{"formula": "ordered NiGe0.5Si0.5", "sg": "Pmn21", "case": "(010) slab, 5.4 Å film", "xc": "DFT-LDA", "remark": "doubtful: it includes the strain energy of another functional's geometry", "surface energy [J/m²]": 2.10}
{"formula": "Ta2NbSi6", "sg": "C222", "case": "(001) slab, 13.1 Å film", "xc": "PET-MAD-S 1.6 (machine-learned potential)", "surface energy [J/m²]": 2.36}